Calculated properties

At the the study of doping limits (r2SCAN+rVV10, against HSE06's band edges) level, inverse perovskite Ba₃GeO [Pnma, #62] shows a p-type doping limit above the valence-band top of -0.48 eV.